formula & system & method & remark & result \\
\hline
antiparallel bilayer of PtSe2 on HfSe2 midway between AbC AcB and AbC BaC stacking & sites labeled bottom to top, uppercase for anions and lowercase for cations, strained to the same lattice parameter & optB86b-vdW & not checked against measurements & electrostatic potential step (vacuum above minus below) -59.5 mV \\
Ta_Mo in free-standing monolayer 2H-MoS$_2$ under 2% biaxial tensile strain & - & r2SCAN+rVV10 & such values missed their lab check & transition level above valence band (+1/0) -0.27 eV; transition level below conduction band (+1/0) 1.56 eV; transition level relative to the vacuum level (+1/0) -6.29 eV; transition level above valence band (0/-1) 0.49 eV; transition level below conduction band (0/-1) 0.81 eV; transition level relative to the vacuum level (0/-1) -5.53 eV \\